When P substituting for S in BeCd3S4 in P-43m (1 in 16) is calculated with r2SCAN, the substitutional energy is 2.73 eV.
When the (11-20) surface of Co2NiSi3 in P-3m1 (7.8 Å film) is calculated with OFR2, the workfunction is 4.80 eV.
When CaZrSiGeO7 in P1 is calculated with PBEsol, the polycrystalline shear modulus in the Voigt-Reuss-Hill approximation is 57.40 GPa, the VRH Young's modulus is 151.1 GPa, the maximum zone-centre phonon frequency ω_max of the modelled cell is 926.3 cm⁻¹, the Voigt-Reuss-Hill Poisson ratio ν_VRH is 0.316, the longitudinal sound speed in the polycrystalline material is 7.313 km s⁻¹ and the polycrystalline shear wave velocity is 3.791 km s⁻¹.
When the (110) surface of Ir2Ni in Immm (d_slab = 13.0 Å) is calculated with HISS (remark: doubtful: it includes the strain energy of another functional's geometry), the surface formation energy is 2.52 J/m^2.
We ran r2SCAN on the (11-20) surface of SrRuNiO6 in P312 (d_slab = 7.5 Å) (remark: doubtful) and found that its avg. NN distance r_NN is 1.880 Å, its z_max − z_min of the slab's atomic positions is 7.963 Å and its min. internuclear distance is 1.668 Å.
When YLuHf4C3N3 in P2/m is calculated with rMS-RPBEl (remark: doubtful: it includes the strain energy of another functional's geometry), the formation energy referenced to the P2/m phases of Y2Hf4C3N3 and Lu2Hf4C3N3 is 10.50 meV/atom.
We ran LDA on a neutral Al-on-Y antisite in Y2NiAl8 in P4/mmm (33-atom cell, from the pure elements) (remark: doubtful: it includes the strain energy of another functional's geometry) and found that its defect formation enthalpy ΔH_f is 2.84 eV.
When a sheet of ZrS2 in R-3m (1 layer) is calculated with rVV10, the electron effective mass m* is 0.52 m0.
We ran r²SCAN+SOC on a neutral Au-on-Zr antisite in HfZrAuAg in P4mm (32-atom cell) and found that its mean density of states in a window of roughly ±0.4 eV centred on E_F is 0.532 states/eV per atom.
We ran MS1 on Zr substituting for Pt in 1T-PtSe2 in P-3m1 (1 in 9) (remark: doubtful: it includes the strain energy of another functional's geometry) and found that its substitutional energy is -2.40 eV.
When Sb substituting for As (4-fold site) in La2MnIr4As3 in C222 (1 in 9) is calculated with PET-OMat-S (machine-learned potential) (remark: not the ground state), the substitutional energy is 0.40 eV.
We ran PET-MAD-S 1.6 (machine-learned potential) on ordered Zn2S0.5Se0.5Po in I-42m and found that its volume per atom is 26.0 Å³/atom.
We ran HSE06 on ZnVO3 in Cmcm and found that its a-axis length is 5.276 Å, its lattice parameter b is 10.14 Å, its c is 5.213 Å, its density is 3.913 g/cc, its avg. NN distance r_NN is 1.812 Å and its min. internuclear distance is 1.635 Å.
We ran PBEsol on the neutral point defect Sc_Hf in MgSc2HfO6 in R3 (40-atom host supercell) and found that its computed maximum gap around the Fermi energy is 4.527 eV and its computed ε(lowest unoccupied) − ε(highest occupied) is 0.000 eV.
We ran EAM (force field) on Ag7Cu2 in P-3m1 and found that its volume per atom is 16.0 Å³/atom.
When WNiSi in Pnma is calculated with BEEF-vdW (remark: doubtful: it includes the strain energy of another functional's geometry), the formation energy is -0.34 eV per atom.